Calculated properties

PbAlZn4Y4 (space group #83) (-0.8% (100) biaxial strain) was studied in r²SCAN, where its cell parameter along the c axis equals 4.453 Å, its theoretical density equals 6.384 g/cm3, its mean nearest-neighbour distance equals 2.750 Å, its minimum first-shell distance around Zn equals 2.479 Å, its maximum distance from Zn to its first-shell neighbors equals 3.159 Å and its relative change in the (100) interplanar spacing equals 0.502 %. Mg6GeO8 (space group Fm-3m) (+0.8% biaxial strain in the (001) plane) was studied in r2SCAN+rVV10 (remark: doubtful), where its directionally averaged hole effective mass (harmonic mean) equals 1.246 m0.